Calculated properties

orthorhombic K₂HgSnTe₂Se₂ (Fmm2) was studied in r2SCAN+rVV10, where its EFG Vzz (Te) equals -45.2 ×10²¹ V/m², its EFG asymmetry parameter η at the Te site equals 1, its EFG Vzz (Se) equals -27.1 ×10²¹ V/m² and its EFG asymmetry parameter η at the Se site equals 0.99. Within r2SCAN+rVV10, V4CTe5 (C2/m) is found to have a ρλ product along the least favorable axis of 195 ×10⁻¹⁶ Ω m².